We ran r2SCAN on tetragonal yttrium oxytungstate (Y2WO6) in P42/mnm, No. 136 and found that its cohesive energy with SOC is 6.87 eV atom⁻¹.
When Mg2Au9 in C2/m is calculated with r2SCAN, the absorptive part of the interband relative permittivity at 0.5 eV is 108, the absorptive part of the interband relative permittivity at 0.75 eV is 74, the absorptive part of the interband relative permittivity at 1 eV is 39, the absorptive part of the interband relative permittivity at 1.25 eV is 23, the absorptive part of the interband relative permittivity at 1.5 eV is 13 and the absorptive part of the interband relative permittivity at 2 eV is 6.4.
We ran r2SCAN on tetragonal IrZnSn in P4/nmm, No. 129 and found that its volume is 17.9 A^3/atom.
When orthorhombic Cr5Rh6Ir in Immm, No. 71 is calculated with r2SCAN, the Rh spin moment magnitude (with SOC) is 0.10 μB and the Ir spin moment magnitude (with SOC) is 0.57 μB.